Simulation summary

formula; symmetry; case; functional; remark; result
tetragonal PtAgCu3; I4mm, #107; neutral Vac_Pt, 45-atom supercell, referenced to the pure elements; r²SCAN+D3(BJ); -; defect formation enthalpy ΔHf 1.66 eV
hexagonal TiVMo2N4; P-6m2, #187; C_N (next to 3 Mo and 3 V), 1 out of 16; PBEsol; -; mean density of states in a window of roughly ±0.4 eV centred on EF 0.397 states/eV per atom
monoclinic ordered Mg0.625Zn0.375; C2/m, #12; -; optB88-vdW; doubtful; mean density of states in a window of roughly ±0.4 eV centred on EF 0.304 states/eV per atom
YRhIn; P-62m; (10-10) surface, 19.2 Å film; vdW-DF3-opt1; -; mean density of states in a window of roughly ±0.2 eV centred on EF 0.649 states/eV per atom
tetragonal SrH4N2; I41/amd, #141; (001)-oriented surface, 13.6 Å thick film; optPBE-vdW; -; calculated Eg (direct) 1.889 eV
tetragonal FeNi6Ga; P4/mmm, #123; neutral Fe_Ni (next to 2 Fe, 2 Ga and 8 Ni), 32-atom supercell, referenced to the pure elements; PET-OMat-S (machine-learned potential); -; defect formation enthalpy ΔHf 0.28 eV
orthorhombic As5P; Aem2, #39; two-dimensional (2D) nanosheet, 2-layer-thick film; LDA; -; cleavage energy 0.47 J m⁻²
orthorhombic Ag2Nb3Se6Te; Amm2, #38; -; optB88-vdW; -; mean density of states in a window of roughly ±0.4 eV centred on EF 0.422 states/eV per atom
Sr4MnRe3Si4; I-42m; -; HSE06; not the ground state; calculated VBM–CBM gap 0.00 eV
tetragonal La2Pt3AgSn4; P-4m2, #115; neutral Vac_Pt (5-fold site), 30-atom supercell, referenced to the pure elements; r²SCAN+SOC; doubtful: it includes the strain energy of another functional's geometry; defect formation enthalpy ΔHf 2.00 eV
Y2HfP3; I4/mmm; -; PBEsol; -; "mean density of states in a window of roughly ±0.2 eV centred on EF 0.242 states/eV per atom; Voigt–Reuss–Hill shear modulus 73.92 GPa; VRH Young's modulus 181.2 GPa; elastic tensor component C11 200.5 GPa; elastic tensor component C12 98.62 GPa; elastic tensor component C13 28.25 GPa"
cubic KNa2Sb; Fm-3m, #225; (110)-oriented surface, 10.9 Å thick film; PBEsol; -; VBM depth below vacuum 3.17 eV
trigonal VMo2TaS8; P3m1, #156; neutral Ta_Mo (site 2 of 2), 36 atoms per supercell; PBEsol+DMFT; -; "largest persistent d-electron local moment in the paramagnet 0.510 μB; max. instantaneous d moment 1.818 μB"
tetragonal Cd3PtAu2; P4/mmm, #123; -; PBEsol; -; mean density of states in a window of roughly ±0.4 eV centred on EF 0.308 states/eV per atom
tetragonal MnPd12Sb3; P4/mmm, #123; neutral Vac_Pd (site 4 of 5), 32 atoms per supercell; PBEsol; -; "mean outward relaxation of the nearest neighbours around the defect -0.052 Å; maximum host-atom displacement 0.200 Å"
rhombohedral LaCrAs2; R-3m, #166; -; GAM; doubtful: it includes the strain energy of another functional's geometry; heat of formation -0.39 eV/atom
trigonal TaVN; P3m1, #156; neutral Va_N, 27-atom supercell, referenced to the pure elements; r2SCAN; -; defect formation enthalpy ΔHf 2.94 eV
HfCoPt2; I4/mmm; (100) surface, 7.8 Å film; HSE06; -; calculated VBM–CBM gap 0.00 eV
orthorhombic Cs2AuBi; Cmcm, #63; Te_Bi, 1 out of 8; PBEsol; -; substitutional energy -0.40 eV
monoclinic Pb4SSe2Te; C2/m, #12; -; PBEsol; -; B0 52 GPa
CsNaSe; P4/nmm; Cd substituting for Na, 1 in 8; HSE06; doubtful: it includes the strain energy of another functional's geometry; substitutional energy 2.08 eV
hexagonal Mg3Y3Ir2Au; P-62m, #189; (10-10)-oriented surface, 6.4 Å thick film; PBEsol; -; work function Φ 3.26 eV
tetragonal Hf3Te2; I4/mmm, #139; B_Te, with 25% boron; r²SCAN+rVV10; -; "unit cell dimension a 3.578 Å; unit-cell edge length c 18.21 Å; average bond length at the dopant site (5 nearest neighbors) 2.476 Å; atomic volume change ΔΩ/Ω0 -5.857 %"
orthorhombic BaAg2; Cmmm, #65; Zn_Ag, 1 out of 16; PBEsol; doubtful; mean density of states in a window of roughly ±0.4 eV centred on EF 0.447 states/eV per atom
monoclinic ordered Zr0.5Ti0.5Te2; P2/m, #10; -; r²SCAN+D3(BJ)-ATM; -; mean density of states in a window of roughly ±0.4 eV centred on EF 0.390 states/eV per atom
PtTa2Se6; -; Mo_Ta in a sheet, 1 out of 6; SevenNet-l3i5 (machine-learned potential); -; substitutional energy 1.13 eV
tetragonal RbMgAs; P4/nmm, #129; -; r2SCAN; -; V/N 28.7 Å³ per atom
cubic MgScCu2; Fm-3m, #225; (110)-oriented surface, 4.5 Å thick film; HSE06; -; work function Φ 3.48 eV
Ga5AlSn; P4/mmm; Pb substituting for Sn, 1 in 4; vdW-DF-cx; doubtful: it includes the strain energy of another functional's geometry; substitutional energy 0.21 eV
triclinic Ni3Sn2Sb2; P1, #1; neutral Vac_Ni (next to 2 Ni, 3 Sb and 3 Sn), 35 atoms per supercell; r²SCAN+rVV10; -; mean density of states in a window of roughly ±0.4 eV centred on EF 0.408 states/eV per atom
monoclinic Sb2SSeI2; Pm, #6; neutral Se_I (3-fold site), 24-atom supercell, referenced to the pure elements; rVV10; -; defect formation enthalpy ΔHf 1.34 eV
tetragonal Pd5Ni; P4/mmm, #123; (101)-oriented surface, 10.6 Å thick film; HSE06; -; magnetic moment per atom 0.52 μB per atom